Calculated properties

Crystal & Case & Theory & Remark & Result \\
\hline
monoclinic HfO₂ & point defect Moᵢ, in the lowest form on its migration path & GGA-PBEsol & a rival form or path lies close; the supercell may bias an open shell's anisotropy; not checked against measurements & lowest principal value of the elastic dipole (positive if it expands the crystal) (charge +2, Fermi level at the valence band top) -5.1 eV; middle principal value of the elastic dipole (positive if it expands the crystal) (charge +2, Fermi level at the valence band top) 12.5 eV; highest principal value of the elastic dipole (positive if it expands the crystal) (charge +2, Fermi level at the valence band top) 20.6 eV \\
4H-SiC & point defect Hᵢ, in its lowest form at each charge & r²SCAN & not checked against measurements & lowest principal value of the elastic dipole (positive if it expands the crystal) (charge -1, Fermi level at the valence band top) 2.1 eV; middle principal value of the elastic dipole (positive if it expands the crystal) (charge -1, Fermi level at the valence band top) 2.1 eV; highest principal value of the elastic dipole (positive if it expands the crystal) (charge -1, Fermi level at the valence band top) 6.9 eV \\
sapphire (Al₂O₃) & point defect Coᵢ, in its lowest form at each charge & DD-r²SCAN & not checked against measurements & lowest principal value of the elastic dipole (positive if it expands the crystal) (charge +3, Fermi level at the valence band top) 6.0 eV; middle principal value of the elastic dipole (positive if it expands the crystal) (charge +3, Fermi level at the valence band top) 6.0 eV; highest principal value of the elastic dipole (positive if it expands the crystal) (charge +3, Fermi level at the valence band top) 48.0 eV \\
wurtzite AlN & Hᵢ-V_Al complex, in its lowest form at each charge & r²SCAN & not checked against measurements & lowest principal value of the elastic dipole (positive if it expands the crystal) (charge -2, Fermi level at the valence band top) -7.7 eV; middle principal value of the elastic dipole (positive if it expands the crystal) (charge -2, Fermi level at the valence band top) 12.8 eV; highest principal value of the elastic dipole (positive if it expands the crystal) (charge -2, Fermi level at the valence band top) 14.2 eV \\